Simulation summary

| crystal | space group | case | theory | remark | result |
|---|---|---|---|---|---|
| methylated amorphous SiO2 (a model of SiOCH), with 2.8 Si-CH3 and 1.4 OH per nm² | - | reaction O-H* + Ru(cymene)(chd) → O-Ru(chd)(cymene·H)* (Ru(cymene)(chd) = (1,3-cyclohexadiene)(p-cymene)ruthenium), 1.45 nm² cell, gas at 10 Pa | transition-state theory on ωB97M-V//r²SCAN+rVV10 | r2SCAN+rVV10 missed its lab check on sticking probabilities; a lower path may exist; one patch of a glass that a learned potential made; the slab may have a lower form; with estimated vibrations | log10 of the rate constant of the reaction from the adsorbed state in s⁻¹ (250 °C) -7.7 |
| cubic copper | Fm-3m | Y replacing Cu at the peak of the γ-surface path for a 1/2[1-10] displacement on (110) | RPBE on r²SCAN geometries | not checked against measurements; the reference site may not be converged | segregation energy (on the site nearest the fault plane, negative if bound) -0.598 eV |
| α-aluminum(III) oxide | R-3c | C_{O} defect, charge -2, C1 symmetry, local vibrational mode: the 2nd highest of 2 | PBEsol at r²SCAN's lattice | its lab check passed, but had no case like this; may lie within the host's longitudinal optical band | harmonic wavenumber 894 cm-1 |
| amorphous Si4O5N2 | - | one He atom, at one cell's bottleneck, in a ring of 7 Si, 1 N and 6 O atoms, centred 1.94 Å from the nearest atom of the undisturbed glass, closest contact He to O 2.20 Å | rev-vdW-DF2 on r²SCAN+rVV10 geometries | not checked against measurements; a learned potential made the glass | barrier to permeation (highest point of the easiest path through the glass, relative to the free gas) 0.69 eV; barrier to diffusion (highest point of the easiest path through the glass, relative to the lowest site) 0.72 eV |
| gaseous LaF | - | name: lanthanum monofluoride | binary-encounter-Bethe (BEB) theory on Hartree-Fock orbitals with an ωB97M-V threshold | not checked against measurements; its ionization threshold is unsure; Hartree-Fock's electronic state may differ from DFT's; spin-contaminated | total electron-impact ionization cross section at 50 eV 8.46 Å²; total electron-impact ionization cross section at 70 eV 8.19 Å²; total electron-impact ionization cross section at 100 eV 7.53 Å²; total electron-impact ionization cross section at 200 eV 5.67 Å²; total electron-impact ionization cross section at 500 eV 3.27 Å²; total electron-impact ionization cross section at 1000 eV 1.98 Å² |
| amorphous gallium-zinc oxide (1:1 Ga:Zn) | - | Zn atom (neighbours O at 1.88, 1.98 and 2.01 Å; H at 1.61 Å; nearest metal Zn at 3.15 Å; 1.61 Å from the defect) at an O vacancy holding one H (charge +1; as H on metal; the missing O was bonded to 1 Ga and 3 Zn; nearest metals Zn at 1.7 Å, Zn at 1.8 Å, Zn at 2.6 Å, Ga at 3.2 Å and Ga at 3.2 Å) | r²SCAN ΔSCF | not checked against measurements; a learned potential made the glass; includes a lasting rearrangement of the glass; without the cell's charged background, about 0.2 eV higher per unit of positive charge | core-level Zn 2p binding-energy shift (relative to its element's mean in the defect-free film) 0.11 eV |
| OH-terminated m-HfO2(-111) (terminal OH: 2.3 nm⁻², bridging OH: 2.3 nm⁻²) | - | F atom (bonded to Hf of the surface) of reacted XeF2 (split into Xe (on Hf) and 2 × F (on Hf)), coverage 0.76 per nm² | HSE06 ΔSCF on r²SCAN+rVV10 geometries | not checked against measurements; other products may be lower | core-level F 1s binding-energy shift (relative to F bonded to Xe in gaseous XeF2) -2.61 eV |
| dissociative attachment process e + TaF3(OH) → F + TaF2(OH)⁻ in the gas phase | - | - | ωB97M-V//ωB97X-D3(BJ) | not checked against measurements | thermochemical threshold energy at 0 K 5.24 eV |
| cubic indium monoantimonide | F-43m | in tension along [100], other stresses relaxed | r²SCAN | - | stiffness of the softest long-wavelength acoustic wave (at 27.5% tensile strain) 1.8 GPa |
| parallel bilayer of boron phosphide on MoS2 in AbA Bc stacking | - | sites lettered from the bottom, anions in capitals, strained to a common lattice | rev-vdW-DF2 with spin-orbit coupling | not checked against measurements | valence band maximum relative to the vacuum above (at K) -5.297 eV; share of the valence band maximum on layer 1 from the bottom 3 %; share of the valence band maximum on layer 2 from the bottom 97 %; conduction band minimum relative to the vacuum above (at K) -4.473 eV; share of the conduction band minimum on layer 1 from the bottom 12 %; share of the conduction band minimum on layer 2 from the bottom 88 % |
| hexagonal elemental silicon | P6_3/mmc | 1/3[-12-10](10-10) slip, between atomic planes 1.11 Å apart, between its closer planes | PBEsol on r²SCAN geometries | not checked against measurements | unstable stacking fault energy (relaxed only along the normal) 2172 mJ/m² |
| β-Mo2N(001) slab with a layer of O adatoms on its Mo/N-terminated surface | - | 1.08 nm² cell | RPBE//rev-vdW-DF2 | not checked against measurements; the surface itself rearranges; at best metastable in rev-vdW-DF2; the program warned about an electronic state; may be far too high, as forms that rebuild the surface were set aside | mean formation energy per adsorbate (17.6 per nm², against O2(g)) -2.17 eV |